Simulation summary

Crystal & Space group & Case & Functional & Remark & Result \\
\hline
hexagonal PtCu & P-6m2 & (11-20) slab, 5.5 Å slab & PW91 & doubtful & density of electronic states g(E) within roughly 0.2 eV on either side of the Fermi level 0.709 states/eV per atom \\
TaRu3 & Pm-3m & (111) surface, 4.5 Å film & PBEsol & - & density of electronic states g(E) within roughly 0.2 eV on either side of the Fermi level 1.170 states/eV per atom \\
monoclinic Pt$_{2}$STe & P2$_{1}$/m & (010) slab, 3.8 Å slab & PBEsol & - & density of electronic states g(E) within roughly 0.2 eV on either side of the Fermi level 0.584 states/eV per atom \\
rhombohedral Fe$_{3}$Ni$_{2}$ & R-3m & (10-11) slab, 9.9 Å slab & WC & - & density of electronic states g(E) within roughly 0.2 eV on either side of the Fermi level 1.176 states/eV per atom; DOS spin polarization near E$_{F}$ -72.70 %; largest local spin magnetic moment μ$_{spin}$ 2.959 μ_B \\
WP2 & C2/m & (100) surface, 14.8 Å film & RPBE & - & density of electronic states g(E) within roughly 0.2 eV on either side of the Fermi level 0.416 states/eV per atom \\
C49 TiSi2 & Cmcm & (001) surface, 7.1 Å film & PW91 & - & density of electronic states g(E) within roughly 0.2 eV on either side of the Fermi level 0.449 states/eV per atom \\
PtPdGe2 & Pmc21 & (010) surface, 18.5 Å film & AM05 & - & density of electronic states g(E) within roughly 0.2 eV on either side of the Fermi level 0.433 states/eV per atom \\
Li3In & I4/mmm & - & PBE & - & density of electronic states g(E) within roughly 0.2 eV on either side of the Fermi level 0.388 states/eV per atom; Fermi-surface average of v$_{F}$ 7.851 10⁵ m/s \\